Calculated properties

According to r²SCAN+rVV10, initially bare tetragonal SrTiO3(001), SrO-ended, after replacing 5.0 O per nm² by S (cell area 1.21 nm²) has a shift of the vacuum level from the unmodified surface, relative to the potential deep in the slab of 2.80 eV. At the RPBE//r²SCAN+rVV10 level, NH2/H-terminated GaN(10-10) (NH2 on every top Ga, H on every top N) with 1.0 HF nm⁻² adsorbed (cell area 0.99 nm²) shows a shift of the vacuum level from the unmodified surface, relative to the potential deep in the slab of 0.28 eV. At the rev-vdW-DF2//r²SCAN+rVV10 level, a restructured form of adsorbate-free β-Si3N4(0001) with 4.0 nm⁻² substitution sites, each 2 N → 3 O (cell area 1.50 nm²) (remark: a rebuilt layer, which a real surface needn't reach) shows a shift of the vacuum level from the unmodified surface, relative to the potential deep in the slab of 0.50 eV. According to r²SCAN+rVV10, a rearranged form of α-cristobalite SiO2(101) with NH2, after adsorbing 4.9 HCl per nm² (1.63 nm² cell) (remark: the surface is metastable, as it has a lower form) has a shift of the vacuum level from the unmodified surface, relative to the potential deep in the slab of 2.29 eV.